DFT results

| crystal | symmetry | system | theory | remark | result | expt. |
|---|---|---|---|---|---|---|
| BaNb4O6 | P4/mmm | - | r2SCAN meta-GGA | - | unit-cell parameter a 4.193 Å; lattice parameter c 8.211 Å | a = 4.182, c = 8.213 Å (X-ray diffraction) |
| ferruccite (NaBF4) | Cmcm | (100) surface, 3.4 Å film | r2SCAN+D4 | - | IP 9.72 eV | - |
| AsS2 | P2_1, no. 4 | Co at the S position (Co(S)) (site 3 of 8), 1 in every 16 substituted | rVV10 | - | total magnetic moment per cell 1 μ_B; largest on-site spin moment 0.931 μ_B | - |
| Ca4YIn5 | P4/mmm, no. 123 | (110) slab, 8.0 Å thick | HSE06 hybrid DFT | doubtful: it includes the strain energy of another functional's geometry | specific surface energy 0.75 J/m2 | - |